First-principles data

Within r2SCAN+U, CoFeNiO4 in Imma is found to have a first moment of the normalized nickel partial phonon density of states of 254 cm^-1, a first moment of the normalized cobalt partial phonon density of states of 331 cm^-1, a first moment of the normalized iron partial phonon density of states of 269 cm^-1 and a first moment of the normalized oxygen partial phonon density of states of 477 cm^-1.
CrO4Tm in I4122 was studied in r2SCAN+U, where its first moment of the normalized thulium partial phonon density of states equals 129 cm^-1, its first moment of the normalized chromium partial phonon density of states equals 406 cm^-1 and its first moment of the normalized oxygen partial phonon density of states equals 429 cm^-1.